1. wurtzite AlN (P63mc), Hf on Al's site next to Li on Al's site: HSE06 hybrid DFT (remark: shallow levels aren't counted) highest stable charge state 1 e, most negative stable charge state -1 e
2. PrAg2Ge2 (I4/mmm), neutral Pr vacancy, praseodymium-rich environment: r2SCAN meta-GGA formation energy before relaxation 4.17 eV, ΔM_tot (excluding 4f moments) 0.0 Bohr magnetons
3. Rb2NaMoF6(111) (Fm-3m), half a layer of Na termination above RbF3: r²SCAN+U position of filled surface states above the valence band edge 0.25 eV, azimuthally averaged tensile surface stress -0.2 N/m
4. Ba4Ti3O10 (Fmm2), O self-interstitial: r²SCAN with HSE06 band edges emission linewidth at 300 K for hole capture by the -2 charge state 0.53 eV